First-principles data

[PBEsol on HSE06 geometries] alpha-quartz SiO2, P on the O site, q = 0, S = 1/2, approximately C1 symmetry: total spin population on the O atoms = 0.20 electrons, total spin population on the P atoms = 0.75 electrons, total spin population on the Si atoms = 0.05 electrons
[r²SCAN+rVV10] SF6 on hydroxylated monoclinic HfO2(-111) with 2.3 terminal and 2.3 bridging OH per nm², molecular adsorption, coverage 0.76 nm⁻² (remark: not checked against measurements): adsorption energy (negative if bound) = -0.45 eV
[ωB97X-D3(BJ)] metathesis reaction BBr3 + SiH2Cl2 → BBr2Cl + SiH2BrCl in the gas phase: activation entropy ΔS‡ at 298 K and 1 bar for the singlet pathway from isolated reactants = -171.6 J/(mol K), change in zero-point energy on going from the free reactants to the singlet transition state = 2.5 kJ/mol
[HISS] interstitial O in amorphous In-Ga-Zn oxide (In:Ga:Zn = 5:1:6), at a site where it rests at charge 0 as a peroxide ion, with O bonded to In at 2.24 Å, In at 2.31 Å, Zn at 2.42 Å, and O bonded to In at 2.20 Å, In at 2.31 Å, In at 2.35 Å, Fermi level at the conduction band minimum, against ½O2 (remark: a learned potential made the glass; not checked against measurements, and a related check on crystals missed; one site in one model): formation energy at charge 0 = 0.06 eV, formation energy at charge -2 = -1.77 eV
[HSE06 on r²SCAN geometries] low-density amorphous InGaZnO4 (5.53 g/cm³), In atom (bonded to 6 O; 3.15 Å from the defect) at interstitial H (charge +1; as a hydroxyl; nearest metals Zn at 2.4 Å, Zn at 2.5 Å, Zn at 2.7 Å, In at 3.1 Å and Ga at 3.4 Å) (remark: such values missed their lab check, which had only other elements; a learned potential made the glass; includes a lasting rearrangement of the glass): C_Q (e²qQ/h) of ¹¹⁵In = 159 MHz
[ωB97M-V//ωB97X-D3(BJ)] the gas-phase insertion AlH(CH3)2 + SiH2 → Al(SiH3)(CH3)2: ΔH_rxn at 298 K = -219.1 kJ/mol, Gibbs free energy of the products relative to the reactants at 100 °C and 1 bar = -166.4 kJ/mol, Gibbs free energy of the products relative to the reactants at 200 °C and 1 bar = -151.8 kJ/mol, Gibbs free energy of the products relative to the reactants at 300 °C and 1 bar = -137.2 kJ/mol, Gibbs free energy of the products relative to the reactants at 400 °C and 1 bar = -122.7 kJ/mol
[RPBE] N inserted interstitially at a Σ3 symmetric tilt grain boundary in BCC Mo (boundary plane (111), tilt axis [1-10]), areal density of 1 N per 0.17 nm² of interface, extension normal to the interface at 0 K, in-plane cell vectors frozen, 30-site bicrystal, minimum width 4.5 Å, interfaces 14 Å apart, strain relative to the N-free bicrystal length, tensile stress positive: normal stress σ at a strain of 18% = 29.8 GPa, normal stress σ at a strain of 18.75% = 30.4 GPa
[HISS + transition-state theory with a kT/h prefactor] trivalent silicon defect bonded to three oxygen atoms near the SiO2/Si(001) interface in model 2, 2.6 Å into the amorphous SiO2 from interface 1, total charge 0, reaction: among the atoms of Si• + HCl, a step that breaks H-Cl and Si-H and forms Si-H and Si-Cl (remark: one path at one site in one model; a more direct path may be much lower; the dangling bond's spin starts on another atom; not checked against measurements): log10 of the forward rate constant (s⁻¹) from the ZPE-corrected barrier at 125 °C = -2.1, log10 of the forward rate constant (s⁻¹) from the ZPE-corrected barrier at 400 °C = 4.3, log10(k_rev/s⁻¹) with zero-point energy correction at 125 °C = -0.8, log10(k_rev/s⁻¹) with zero-point energy correction at 400 °C = 5.0